DFT results

* wurtzite AlN with Ga on 16.7% of the cation sites and La on 16.7% of the cation sites, stress-free, one quasi-random Al32Ga8La8N48 cell: r2SCAN+rVV10 mean Bader charge of Al 2.48 e, mean Bader charge of Ga 1.61 e, mean Bader charge of La 1.81 e, mean Bader charge of N -2.23 e
* boron-doped wurtzite Al0.75Sc0.25N (2.08% of cation sites), stress-free, Al35Sc12BN48 SQS supercell, one configuration: r2SCAN+rVV10 mean Bader charge of Al 2.49 e, mean Bader charge of Sc 1.88 e, mean Bader charge of B 2.18 e, mean Bader charge of N -2.34 e
* tetragonal (P42/nmc) HfO2 with Al on 6.25% of the cation sites and Nb on 6.25% of the cation sites, stress-free, one quasi-random Hf28Al2Nb2O64 cell: r2SCAN+rVV10 (remark: the tetragonal cell is distorted, and is tetragonal only on average) mean Bader charge of Al 2.59 e, mean Bader charge of Hf 2.73 e, mean Bader charge of Nb 2.88 e, mean Bader charge of O -1.37 e
* wurtzite AlN with Sc on 33.3% of the cation sites, (0001) film at -3% biaxial strain, one quasi-random Al32Sc16N48 cell: r2SCAN+rVV10 mean Bader charge of Al 2.50 e, mean Bader charge of Sc 1.86 e, mean Bader charge of N -2.29 e
* antipolar orthorhombic (Pbca) Hf0.5Zr0.5O2 with Al on 6.25% of the cation sites and compensating vacancies on 1.56% of the O sites, clamped to the polar phase's (111) plane at -3% biaxial strain, in its own lowest orientation, one quasi-random Hf15Zr15Al2O63 cell: r2SCAN+rVV10 mean Bader charge of Al 2.59 e, mean Bader charge of Hf 2.72 e, mean Bader charge of Zr 2.68 e, mean Bader charge of O -1.37 e
* Al-doped monoclinic HfO2 (P21/c) with Al on 6.25% of cation sites and charge-compensating vacancies on 1.56% of O sites, on a (001) polar-phase template at +3% epitaxial strain, in its own energetically favored orientation, one Hf30Al2O63 quasirandom configuration: r2SCAN+rVV10 mean Bader charge of Al 2.59 e, mean Bader charge of Hf 2.72 e, mean Bader charge of O -1.38 e
* gadolinium-doped wurtzite Al0.83Sc0.17N (4.17% of cation sites), stress-free, Al38Sc8Gd2N48 SQS supercell, one configuration: r2SCAN+rVV10 mean Bader charge of Al 2.49 e, mean Bader charge of Gd 1.85 e, mean Bader charge of Sc 1.88 e, mean Bader charge of N -2.37 e
* Gd-substituted Al0.67Sc0.33N in the layered hexagonal phase, kept flat, with Gd at 4.17% cation-site occupancy, stress-free, Al30Sc16Gd2N48 SQS supercell, one configuration: r2SCAN+rVV10 mean Bader charge of Al 2.50 e, mean Bader charge of Sc 1.88 e, mean Bader charge of Gd 1.84 e, mean Bader charge of N -2.27 e
* lanthanum-doped wurtzite Al0.83Sc0.17N (16.7% of cation sites), stress-free, Al32Sc8La8N48 SQS supercell, one configuration: r2SCAN+rVV10 mean Bader charge of Al 2.48 e, mean Bader charge of La 1.79 e, mean Bader charge of Sc 1.88 e, mean Bader charge of N -2.27 e
* zinc-blende Al0.67Sc0.33N doped with 18.8% Mg on the cation sublattice and compensated by 6.25% vacancies on the N sublattice, stress-free, Al23Sc16Mg9N45 SQS supercell, one configuration: r2SCAN+rVV10 mean Bader charge of Al 2.46 e, mean Bader charge of Sc 1.86 e, mean Bader charge of Mg 1.66 e, mean Bader charge of N -2.25 e
* strontium- and titanium-codoped wurtzite AlN, with 8.33% and 8.33% of cation sites occupied, respectively, stress-free, Al40Sr4Ti4N48 SQS supercell, one configuration: r2SCAN+rVV10 mean Bader charge of Al 2.49 e, mean Bader charge of Sr 1.41 e, mean Bader charge of Ti 2.05 e, mean Bader charge of N -2.36 e
* wurtzite Al0.67Sc0.33N with Ga on 16.7% of the cation sites, (0001) film at -1% biaxial strain, one quasi-random Al24Sc16Ga8N48 cell: r2SCAN+rVV10 mean Bader charge of Al 2.49 e, mean Bader charge of Sc 1.88 e, mean Bader charge of Ga 1.64 e, mean Bader charge of N -2.15 e
* vacancy-compensated Be-doped wurtzite Al0.75Sc0.25N (Be on 18.8% of cation sites, vacancies on 6.25% of N sites), stress-free, Al27Sc12Be9N45 SQS supercell, one configuration: r2SCAN+rVV10 mean Bader charge of Al 2.49 e, mean Bader charge of Be 1.72 e, mean Bader charge of Sc 1.89 e, mean Bader charge of N -2.34 e
* tetragonal (P42/nmc) ZrO2 with Al on 3.12% of the cation sites and Ta on 3.12% of the cation sites, stress-free, one quasi-random Zr30AlTaO64 cell: r2SCAN+rVV10 mean Bader charge of Al 2.58 e, mean Bader charge of Zr 2.70 e, mean Bader charge of Ta 3.02 e, mean Bader charge of O -1.35 e
* wurtzite Al0.75Sc0.25N with Zr on 6.25% of the cation sites and compensating vacancies on 2.08% of the cation sites, (0001) film at +3% biaxial strain, one quasi-random Al32Sc12Zr3N48 cell: r2SCAN+rVV10 mean Bader charge of Al 2.49 e, mean Bader charge of Sc 1.90 e, mean Bader charge of Zr 2.33 e, mean Bader charge of N -2.28 e
* (Al, Sc)-codoped HfO2 in the antipolar Pbca structure (6.25% and 6.25% cation substitution, respectively, with compensating vacancies at 3.12% of O sites), stress-free, Hf28Al2Sc2O62 SQS supercell, one configuration: r2SCAN+rVV10 mean Bader charge of Al 2.60 e, mean Bader charge of Hf 2.72 e, mean Bader charge of Sc 2.12 e, mean Bader charge of O -1.38 e
* zinc- and hafnium-codoped wurtzite AlN, with 16.7% and 16.7% of cation sites occupied, respectively, (0001) thin film under -2% biaxial strain, one quasirandom Al32Zn8Hf8N48 supercell: r2SCAN+rVV10 mean Bader charge of Al 2.50 e, mean Bader charge of Zn 1.09 e, mean Bader charge of Hf 2.31 e, mean Bader charge of N -2.23 e
* wurtzite AlN with Ca on 16.7% of the cation sites and Hf on 16.7% of the cation sites, (0001) film at 0% biaxial strain, one quasi-random Al32Ca8Hf8N48 cell: r2SCAN+rVV10 mean Bader charge of Al 2.49 e, mean Bader charge of Ca 1.43 e, mean Bader charge of Hf 2.30 e, mean Bader charge of N -2.28 e
* lanthanum-doped wurtzite Al0.75Sc0.25N (16.7% of cation sites), (0001) thin film under +2% biaxial strain, one quasirandom Al28Sc12La8N48 supercell: r2SCAN+rVV10 mean Bader charge of Al 2.47 e, mean Bader charge of La 1.81 e, mean Bader charge of Sc 1.89 e, mean Bader charge of N -2.22 e
* lanthanum-doped wurtzite AlN (33.3% of cation sites), (0001) thin film under 0% biaxial strain, one quasirandom Al32La16N48 supercell: r2SCAN+rVV10 mean Bader charge of Al 2.47 e, mean Bader charge of La 1.79 e, mean Bader charge of N -2.24 e
* zinc- and tantalum-codoped wurtzite AlN, with 33.3% and 16.7% of cation sites occupied, respectively, stress-free, Al24Zn16Ta8N48 SQS supercell, one configuration: r2SCAN+rVV10 mean Bader charge of Al 2.50 e, mean Bader charge of Ta 2.51 e, mean Bader charge of Zn 1.11 e, mean Bader charge of N -2.04 e
* Al+V co-substituted ZrO2 with the tetragonal P42/nmc structure (cation-site fractions: 9.38% Al, 9.38% V), stress-free, Zr26Al3V3O64 SQS supercell, one configuration: r2SCAN+rVV10 (remark: the tetragonal cell is distorted, and is tetragonal only on average) mean Bader charge of Al 2.59 e, mean Bader charge of Zr 2.69 e, mean Bader charge of V 2.35 e, mean Bader charge of O -1.32 e
* boron-doped wurtzite AlN (2.08% of cation sites), stress-free, Al47BN48 SQS supercell, one configuration: r2SCAN+rVV10 mean Bader charge of Al 2.50 e, mean Bader charge of B 2.19 e, mean Bader charge of N -2.49 e
* rock-salt AlN doped with 4.17 at.% Er (cation basis), stress-free, Al46Er2N48 SQS supercell, one configuration: r2SCAN+rVV10 mean Bader charge of Al 2.54 e, mean Bader charge of Er 1.90 e, mean Bader charge of N -2.51 e
* planar-constrained hexagonal h-AlN with 8.33% of the cations replaced by Ca and 4.17% by Ta, stress-free, Al42Ca4Ta2N48 SQS supercell, one configuration: r2SCAN+rVV10 mean Bader charge of Al 2.52 e, mean Bader charge of Ca 1.39 e, mean Bader charge of Ta 2.55 e, mean Bader charge of N -2.42 e
* charge-compensated Al-doped tetragonal HfO2 (P42/nmc) with Al on 12.5% of cation sites and vacancies on 3.12% of O sites, on a (001) polar-phase template at 0% epitaxial strain, in its own energetically favored orientation, one Hf28Al4O62 quasirandom configuration: r2SCAN+rVV10 (remark: the tetragonal cell is distorted, and is tetragonal only on average) mean Bader charge of Al 2.58 e, mean Bader charge of Hf 2.73 e, mean Bader charge of O -1.40 e